- the gas-phase ligand exchange Pt(acac)2 + AlH(CH3)2 → PtH(acac) + Al(acac)(CH3)2, acac: acetylacetonate: r²SCAN-D4//ωB97X-D3(BJ) (remark: not checked against measurements) reaction enthalpy at 298 K -83.2 kJ/mol
- the gas-phase reaction SnH3(NEtMe) → SnH3(NHMe) + C2H4: ωB97M-V//PBE0-D3(BJ) (remark: not checked against measurements) reaction enthalpy at 298 K 78.3 kJ/mol, Gibbs energy of reaction at 298 K and 1 bar 29 kJ/mol, Gibbs energy of reaction at 500 K and 1 bar -5 kJ/mol, Gibbs energy of reaction at 700 K and 1 bar -39 kJ/mol
- gas-phase reaction MoI4 + NH3 → MoI3(NH2) + HI: CCSD(T)//PBE0-D3(BJ) (remark: not checked against measurements) reaction enthalpy at 298 K 61.5 kJ/mol
- the gas-phase reaction TiCpH(NMe2)2 → TiCp(NMe2) + HNMe2: ωB97M(2)//PBE0-D3(BJ) (remark: not checked against measurements) reaction enthalpy at 298 K 210.7 kJ/mol
- vapor-phase conversion of RhF6 and SiH2Cl2 into RhHF5 and SiHCl2F by exchange of ligands: CCSD(T)//ωB97X-D3(BJ) (remark: not checked against measurements; a large T1 diagnostic; a species has a lower, rearranged form) reaction enthalpy at 298 K -190.8 kJ/mol
- gas-phase reaction CoF2 + H2 → CoHF + HF: ωB97M-V//PBE0-D3(BJ) (remark: not checked against measurements) reaction enthalpy at 298 K 98.0 kJ/mol, Gibbs energy of reaction at 298 K and 1 bar 90 kJ/mol, Gibbs energy of reaction at 500 K and 1 bar 85 kJ/mol, Gibbs energy of reaction at 700 K and 1 bar 81 kJ/mol
- gas-phase reaction V(OMe)4 → VH(OMe)3 + HCHO: r²SCAN-D4//PBE0-D3(BJ) (remark: not checked against measurements) reaction enthalpy at 298 K 240.0 kJ/mol
- gas-phase reaction ZrCp2Et2 → ZrCp2HEt + C2H4: PBE0-D3(BJ) (remark: not checked against measurements) reaction enthalpy at 298 K 104.1 kJ/mol, reaction entropy at 298 K and 1 bar 148 J/(mol K)